First-principles data

According to PBEsol on r2SCAN geometries, vacancy-mediated migration of chromium in WC (P-6m2, No. 187) (on W's site, paired with a vacancy of W) (remark: not checked against measurements) has a solute–vacancy binding energy (positive = attractive) of 0.06 eV.
According to RPBE on r2SCAN geometries, vacancy-mediated migration of indium in RuTi (Pm-3m, No. 221) (on Ti's site, paired with a vacancy of Ti) (remark: not checked against measurements) has a solute–vacancy binding energy (positive = attractive) of -0.09 eV.
At the RPBE on r2SCAN geometries level, Sb migration by the vacancy mechanism in TiN (Fm-3m) (on Ti's site, paired with a vacancy of Ti) (remark: not checked against measurements) shows a solute–vacancy binding energy (positive = attractive) of 0.34 eV.
According to DFT-r2SCAN, vacancy-mediated migration of chromium in Ni3Si (Pm-3m, No. 221) (on Ni's site, paired with a vacancy of Ni) (remark: not checked against measurements) has a solute–vacancy binding energy (positive = attractive) of 0.02 eV.
At the PBEsol on r2SCAN geometries level, Rh migration by the vacancy mechanism in NbAl3 (I4/mmm) (on Al's site, paired with a vacancy of Al) (remark: not checked against measurements) shows a solute–vacancy binding energy (positive = attractive) of -0.24 eV.
According to optB86b-vdW on r2SCAN geometries, Be migration by the vacancy mechanism in CoSi2 (Fm-3m) (on Si's site, paired with a vacancy of Si) (remark: not checked against measurements) has a solute–vacancy binding energy (positive = attractive) of 0.04 eV.
At the PBEsol on r2SCAN geometries level, vacancy-mediated migration of chromium in Nb4N3 (I4/mmm, No. 139) (on Nb's site, paired with a vacancy of Nb) (remark: not checked against measurements) shows a solute–vacancy binding energy (positive = attractive) of 0.08 eV.
According to RPBE on r2SCAN geometries, vacancy-mediated migration of germanium in RuSi (Pm-3m, No. 221) (on Ru's site, paired with a vacancy of Ru) (remark: not checked against measurements; may not be converged with the cell's size) has a solute–vacancy binding energy (positive = attractive) of 0.28 eV.
According to RPBE on r2SCAN geometries, vacancy-mediated migration of lanthanum in NbN (P-6m2, No. 187) (on Nb's site, paired with a vacancy of Nb) (remark: not checked against measurements) has a solute–vacancy binding energy (positive = attractive) of 1.54 eV.
According to RPBE on r2SCAN geometries, vacancy-mediated migration of tin in TaN (P-62m, No. 189) (on Ta's site, paired with a vacancy of Ta) (remark: not checked against measurements; may not be converged with the cell's size) has a solute–vacancy binding energy (positive = attractive) of -0.11 eV.
According to optB86b-vdW on r2SCAN geometries, Na migration by the vacancy mechanism in Ta2AlC (P63/mmc) (on Al's site, paired with a vacancy of Al) (remark: not checked against measurements) has a solute–vacancy binding energy (positive = attractive) of -0.12 eV.
At the RPBE on r2SCAN geometries level, vacancy-mediated migration of palladium in WSi2 (I4/mmm, No. 139) (on Si's site, paired with a vacancy of Si) (remark: not checked against measurements; may not be converged with the cell's size) shows a solute–vacancy binding energy (positive = attractive) of -0.26 eV.
According to RPBE on r2SCAN geometries, Ga migration by the vacancy mechanism in Mo2C (Pbcn) (on Mo's site, paired with a vacancy of Mo, axes a < c < b) (remark: not checked against measurements) has a solute–vacancy binding energy (positive = attractive) of 0.50 eV.
At the optB86b-vdW on r2SCAN geometries level, Ag migration by the vacancy mechanism in V2N (P-31m) (on V's site, paired with a vacancy of V) (remark: not checked against measurements) shows a solute–vacancy binding energy (positive = attractive) of 0.56 eV.
At the PBEsol on r2SCAN geometries level, Sn migration by the vacancy mechanism in ScAl (Pm-3m) (starting from Sn on Sc's site and a vacancy of Sc, whose lowest pair has Sn moved to Al's site) (remark: not checked against measurements; may not be converged with the cell's size; the host rearranges differently round the pair and the lone vacancy) shows a solute–vacancy binding energy (positive = attractive) of 0.61 eV.
At the RPBE on r2SCAN geometries level, diffusion of nitrogen-site germanium via nitrogen vacancies in TiTaN2 (I41/amd, No. 141) (an ordered alloy) (remark: not checked against measurements) shows a solute–vacancy binding energy (positive = attractive) of 0.46 eV.
According to DFT-r2SCAN, vacancy-mediated migration of zirconium in Ru2Al3 (I4/mmm, No. 139) (starting from Zr on Ru's site and a vacancy of Ru, whose lowest pair has Zr moved to Al's site) (remark: not checked against measurements; the host rearranges differently round the pair and the lone vacancy) has a solute–vacancy binding energy (positive = attractive) of 0.25 eV.
According to PBEsol on r2SCAN geometries, vacancy-mediated migration of rhodium in Mo3Si (Pm-3n, No. 223) (on Mo's site, paired with a vacancy of Mo) (remark: not checked against measurements) has a solute–vacancy binding energy (positive = attractive) of 0.78 eV.
According to PBEsol on r2SCAN geometries, vacancy-mediated migration of lanthanum in MoC (P-6m2, No. 187) (on Mo's site, paired with a vacancy of Mo) (remark: not checked against measurements; the host rearranges differently round the pair and the lone vacancy) has a solute–vacancy binding energy (positive = attractive) of 2.95 eV.
At the RPBE on r2SCAN geometries level, vacancy-mediated migration of potassium in RhAl (Pm-3m, No. 221) (on Rh's site, paired with a vacancy of Rh) (remark: not checked against measurements; may not be converged with the cell's size) shows a solute–vacancy binding energy (positive = attractive) of 0.21 eV.
At the PBEsol on r2SCAN geometries level, Cu migration by the vacancy mechanism in TiSi (Pnma) (on Ti's site, paired with a vacancy of Ti, axes b < c < a) (remark: not checked against measurements) shows a solute–vacancy binding energy (positive = attractive) of 0.25 eV.
At the RPBE on r2SCAN geometries level, vacancy-mediated migration of molybdenum in PtAl2 (Fm-3m, No. 225) (on Al's site, paired with a vacancy of Al) (remark: not checked against measurements) shows a solute–vacancy binding energy (positive = attractive) of 0.22 eV.
At the DFT-r2SCAN level, Ca migration by the vacancy mechanism in RhSi (Pnma) (on Si's site, paired with a vacancy of Si, axes b < a < c) (remark: not checked against measurements; the host rearranges differently round the pair and the lone vacancy) shows a solute–vacancy binding energy (positive = attractive) of 1.25 eV.
At the RPBE on r2SCAN geometries level, Ca migration by the vacancy mechanism in Mo3Al (Pm-3n) (on Mo's site, paired with a vacancy of Mo) (remark: not checked against measurements) shows a solute–vacancy binding energy (positive = attractive) of 1.80 eV.